Ge5Si7 (space group Pmm2) | AM05 (remark: doubtful: it includes the strain energy of another functional's geometry) | ΔEf 0.0 eV atom⁻¹
W3VS8 (space group Pmm2) | r2SCAN+rVV10 (remark: doubtful: it includes the strain energy of another functional's geometry) | ΔEf -1.0 eV atom⁻¹
Cd2HgSe3 (space group I-4m2) | PBEsol | ΔEf -0.4 eV atom⁻¹
InB5P6 (space group Amm2) | PBE+D3(BJ) | ΔEf 0.3 eV atom⁻¹